Calculated properties

* amorphous Ga-Zn oxide (Ga:Zn = 5:1), O atom (bonded to 2 Ga and 1 Zn; 3.71 Å from the defect) at interstitial H (charge -1; as H on metal; nearest metals Ga at 1.7 Å, Ga at 1.9 Å, Ga at 2.7 Å, Ga at 3.3 Å and Ga at 3.4 Å): DFT-r2SCAN (remark: not checked against measurements; a learned potential made the glass; usually not the lowest form at this charge; without the cell's charged background, about 0.2 eV higher per unit of positive charge; with the core hole its sign may differ) initial-state O 1s binding-energy shift (relative to its element's mean in the defect-free film) -0.11 eV, initial-state O 1s binding-energy shift (relative to the same atom without the defect) -0.18 eV
* one N atom on free-standing graphene with a divacancy whose 4 rim atoms are replaced by O: transition-state theory on rev-vdW-DF2 on r2SCAN+rVV10 geometries (remark: not checked against measurements; bonds of the sheet break open; rough, by a factor of ten or more; no tunnelling) log10 of the rate of crossing the barrier through the sheet in s⁻¹ (from where it lands, 25 °C) -17.9, log10 of the rate of crossing the barrier through the sheet in s⁻¹ (from where it lands, 400 °C) -0.6
* Cu(hfac)2 adsorbed on Al/Cu-terminated θ-CuAl2(101), hfac: hexafluoroacetylacetonate: rev-vdW-DF2 (remark: this method missed its lab check on binding energies; a bond is so stretched that an adsorbate may be little more than its pieces; some starts fell apart, so it may be short-lived) harmonic free energy of adsorption at 10 Pa (200 °C) -2.45 eV, harmonic free energy of adsorption at 10 Pa (300 °C) -2.16 eV, harmonic free energy of adsorption at 10 Pa (400 °C) -1.87 eV
* single zirconium adatom on the clean tantalum-terminated (0001) surface of θ-TaN: rev-vdW-DF2 distance to the nearest Ta atom (at its lowest site) 2.81 Å, height above the clean surface's outermost atom (at its lowest site) 2.18 Å, Bader charge (at its lowest site) 0.47 e, magnitude of its Hirshfeld spin moment (at its lowest site) 1.12 μB
* monoclinic HfO2, W_Hf–C_O, charge -1, spin 1/2, on the O site with 4 Hf at a mean 2.20 Å, about C1 symmetry, nucleus: Hf with 6 O at 2.04 to 2.27 Å and 1 C at 2.26 Å, 3.24 Å from the atom with the most spin: r2SCAN on HSE06 geometries (remark: hardly checked against measurements for such a metal; the isotropic part lacks core polarization) isotropic ¹⁷⁷Hf hyperfine coupling a -11.9 MHz, axial ¹⁷⁷Hf hyperfine coupling b (A∥ = a + 2b) -0.99 MHz
* CHCHO adsorbed on Rh(100): RPBE//rev-vdW-DF2 (remark: the same calculation in rev-vdW-DF2 missed its lab check) formation energy (against CH4(g), H2O(g) and H2(g)) 2.93 eV
* thermal ALD of HfSi onto the Si-terminated HfSi(210) substrate (b < c < a axis convention) from Hf(N(CH3)2)4, then SiH3CH3, doses: 10 Pa for 2 s then 100 Pa for 10 s, with 5 s purges: a mean-field microkinetic model on r2SCAN+rVV10//rev-vdW-DF2 (worse than guessing on published processes) (remark: this model missed its lab check; growth from the precursor alone may be false; the model has no sink for the precursor's carbon, so any that stays limits growth; saturation is unsure, as dense layers rebuild the surface; no growth of HfSi, with solid C favoured; that may be false, as this functional puts deposition too far uphill) net Hf growth per cycle (100 °C) 0.00 atoms/nm², net Si growth per cycle (100 °C) 0.00 atoms/nm², net Hf growth per cycle (400 °C) 0.00 atoms/nm², net Si growth per cycle (400 °C) 0.00 atoms/nm²
* 12.5 cat.% La-doped tetragonal (P42/nmc) HfO2 with charge-compensating vacancies on 3.12% of the oxygen sites and the dopants filling consecutive cation planes perpendicular to the c axis of the polar phase, no applied stress or strain, modeled with a Hf28La4O62 cell: HSE06 on r2SCAN+rVV10 geometries (remark: not checked against measurements; the tetragonal cell is distorted, and is tetragonal only on average) computed band gap (counting any defect levels) 5.84 eV